Computed values

According to HSE06 hybrid DFT, the (110) surface of InGaAsSb [P2221] (4.3 Å film) has an IP of 5.39 eV.
According to PBE0-1/3, ordered In0.5Ga0.5As [Pmc21, orthorhombic] has a computed largest E_g near the Fermi energy of 1.775 eV and a computed HOMO-LUMO gap of 1.775 eV. In the lab, In0.5Ga0.5As (alloy, F-43m) shows a band gap of 0.72 eV (polycrystal, 300 K, direct, n = 5e16 to 2.5e18 cm-3, photoconductivity).
According to HSE12s, a neutral Cl vacancy (VCl) (5-fold site) in AgCsCl3 [I4/mmm, tetragonal] (supercell of 40 atoms) has an electronic density of states near the Fermi level (within about 0.4 eV) of 0.203 states/eV per atom.
At the DFT (PBEsol) level, a Ni substitutional on Cu (NiCu) in InCu2Mg [P63/mmc, hexagonal] (substitution level 1/12) shows an electronic density of states near the Fermi level (within about 0.4 eV) of 0.310 states/eV per atom.
At the r2SCAN meta-GGA level, the (110) surface of Co4Pt5Ni [P4/mmm] (5.7 Å film) shows a magnetization M of 1.19 μB/atom.
At the MACE-MPA-0 (machine-learned potential) level, an In substitutional on Al (InAl) in AlPt3 [P4/mbm, tetragonal] (substitution level 1/8) shows a substitution energy E_sub of 1.72 eV.
According to mBEEF, Sn2CoCe2La4 [Amm2, orthorhombic] (remark: doubtful: it includes the strain energy of another functional's geometry) has an E_f of -0.43 eV/atom.
At the r2SCAN+D3(BJ)-ATM level, a neutral Al self-interstitial (Al_i) in Al4MgO7 [C2/c, monoclinic] (supercell of 48 atoms) shows a M_tot per cell of 1 Bohr magnetons and a max. atomic spin moment m_s of 0.091 Bohr magnetons.
According to r2SCAN+D3(BJ)+SOC, the (0 1 0) face of In6YLa5 [Immm, orthorhombic] (7.7 Å slab) has an electronic density of states near the Fermi level (within about 0.2 eV) of 0.786 states/eV per atom.
At the HSE06 hybrid DFT level, the neutral Li interstitial (Li_i) in Zn7MgS4Se4 [P3m1, trigonal] (vs. pure elements, 48 atoms/cell) (remark: doubtful: it includes the strain energy of another functional's geometry) shows a formation energy of 1.22 eV.
According to r2SCAN meta-GGA, Nb2V3Rh [P63/mmc] has a lattice constant a of 5.010 angstrom and a cell length c of 8.349 angstrom.
According to r2SCAN meta-GGA, PtPdLa3Ge2 [C2/c, monoclinic] has an electronic density of states near the Fermi level (within about 0.4 eV) of 0.725 states/eV per atom and a ΔH_mix relative to La3Pd2Ge2 (Immm) and La3Pt2Ge2 (Immm) of 0.660 meV/atom.
According to PET-OMat-S (machine-learned potential), FeScSi [P4/nmm, tetragonal] has a G_VRH of 55.03 GPa, a Hill-averaged Young's modulus of 141.2 GPa, an elastic stiffness c11 of 191.3 GPa, an elastic stiffness c12 of 59.94 GPa, an elastic stiffness c13 of 80.42 GPa and an elastic stiffness c33 of 153.6 GPa.
At the revPBE0 level, a neutral S-on-Si antisite defect (SSi) in Cs2SiS3 [C2/m, monoclinic] (supercell of 36 atoms) shows a computed largest E_g near the Fermi energy of 2.276 eV and a computed HOMO-LUMO gap of 2.118 eV.
At the r2SCAN+rVV10 level, Y2STeSe [Cm] shows a m_h* (harmonic average over directions) of 1.173 m₀.
According to r2SCAN meta-GGA, a Mn substitutional on Nb (MnNb) in Al3Pd2Nb [P4/mmm, tetragonal] (substitution level 1/4) has a lattice constant a of 2.955 angstrom, a cell length c of 10.23 angstrom, an average bond length at the dopant site (12 nearest neighbors) of 2.856 angstrom and a per-atom volume change ΔV/V_0 of -0.838 %.